Simulation summary

r2SCAN+rVV10 run on rocksalt-structured AlN with 12.5% of its cation sites taken by Li and 25% by Hf, fully relaxed, single Al30Hf12Li6N48 SQS finished: effective coordination number (ECN) of N = 5.5, mean N bond length = 2.086 Å
r2SCAN+rVV10 run on planar-constrained hexagonal h-AlN with 16.7% of the cations replaced by Mg and 16.7% by Hf, wz (0001) in-plane lattice, ε∥ = -2%, 1 SQS, Al32Mg8Hf8N48 finished: effective coordination number (ECN) of N = 3.3, mean N bond length = 1.845 Å
r2SCAN+rVV10 run on zinc blende AlN with Zn on 8.33% of the cation sites and Ge on 8.33% of the cation sites, stress-free, one quasi-random Al40Zn4Ge4N48 cell finished: effective coordination number (ECN) of N = 3.9, mean N bond length = 1.894 Å
r2SCAN+rVV10 run on tetragonal (P42/nmc) ZrO2 with N on 3.12% and Cl on 3.12% of the anion sites, fully relaxed Zr32O60N2Cl2 supercell (remark: the tetragonal cell is distorted, and is tetragonal only on average) finished: effective coordination number (ECN) of N = 3.8, mean N bond length = 2.120 Å
r2SCAN+rVV10 run on B3-type AlN with cation-site occupancies of 16.7% In and 16.7% Gd, fully relaxed, single Al32In8Gd8N48 SQS finished: effective coordination number (ECN) of N = 3.5, mean N bond length = 1.957 Å
r2SCAN+rVV10 run on anion-doped polar o-Hf0.5Zr0.5O2 with 3.12% of the anion sites occupied by N and 1.56% of the O sites vacant as charge compensation, in-plane lattice fixed to the polar phase's (001) plane at 0% biaxial strain, most stable orientation of this phase, one Hf16Zr16O61N2 special quasirandom structure finished: effective coordination number (ECN) of N = 3.8, mean N bond length = 2.131 Å
r2SCAN+rVV10 run on planar-constrained hexagonal h-AlN with 16.7% of the cations replaced by Zn and 16.7% by Ti, wz (0001) in-plane lattice, ε∥ = -3%, 1 SQS, Al32Zn8Ti8N48 finished: effective coordination number (ECN) of N = 3.3, mean N bond length = 1.797 Å
r2SCAN+rVV10 run on planar-constrained hexagonal h-AlN with 8.33% of the cations replaced by Sr and 8.33% by Ge, fully relaxed, single Al40Sr4Ge4N48 SQS finished: effective coordination number (ECN) of N = 4.1, mean N bond length = 1.959 Å
r2SCAN+rVV10 run on layered hexagonal (held flat) AlN with Zn on 8.33% of the cation sites and Zr on 8.33% of the cation sites, clamped to the wurtzite phase's (0001) plane at 0% biaxial strain, one quasi-random Al40Zn4Zr4N48 cell finished: effective coordination number (ECN) of N = 3.5, mean N bond length = 1.849 Å
r2SCAN+rVV10 run on B3-type GaN with cation-site occupancies of 4.17% Be and 4.17% Zr, fully relaxed, single Ga44Be2Zr2N48 SQS finished: effective coordination number (ECN) of N = 4.0, mean N bond length = 1.944 Å
r2SCAN+rVV10 run on planar-constrained hexagonal h-GaN with 8.33% of the cations replaced by Be and 8.33% by Si, fully relaxed, single Ga40Be4Si4N48 SQS finished: effective coordination number (ECN) of N = 3.3, mean N bond length = 1.883 Å